crystal & system & functional & remark & ΔE$_{sol}$ (host + rock-salt SrO → doped host + monoclinic HfO$_{2}$) [eV per Sr] & ΔE$_{vac}$(doped) − ΔE$_{vac}$(undoped) with ΔE$_{vac}$ taken as dopant-side face minus far face [eV] \\
\hline
free-standing (101) slab of tetragonal (P42/nmc) Hf$_{0.5}$Zr$_{0.5}$O$_{2}$ with 6 cation layers & indexed on a 3.6 × 3.6 × 5.2 Å cell, Hf and Zr in alternate planes, bare, doped with 1 Sr for Hf and 1 O vacancy per 45 Å² cell, dopants in the second cation layer & r²SCAN on r²SCAN+rVV10 geometries & not checked against measurements; the doped film is only metastable & -0.903 & -0.94 \\